{"compound": "SnTiO₂Se", "space_group": "Pmm2", "method": "PBEsol+U", "theoretical band gap [eV]": 0.00}
{"compound": "ordered Hf₀.₂₅Zr₀.₇₅O₂", "space_group": "P-4m2", "method": "GW (G₀W₀@PBEsol)", "theoretical band gap [eV]": 5.75}